Simulation summary

1. cubic strontium hexaboride (space group Pm-3m, no. 221): DFT-r2SCAN G<sub>Hill</sub> 119.5 GPa, modulus of elasticity (Hill average) 284.5 GPa, elastic constant C<sub>11</sub> 432.7 GPa, elastic constant C<sub>12</sub> 13.07 GPa, elastic constant C<sub>44</sub> 80.52 GPa, Poisson's ratio ν<sub>H</sub> in the Hill approximation 0.190